First-principles data

## amorphous In-Ga oxide (In:Ga = 1:1), Ga atom (bonded to 4 O at 1.82 to 1.88 Å) (the higher in coupling of 2 such), defect-free, quenched sample 3
r²SCAN results
remark: such values missed their lab check; a learned potential made the glass
C_Q (e²qQ/h) of ⁷¹Ga: 7.6 MHz
η (EFG): 0.53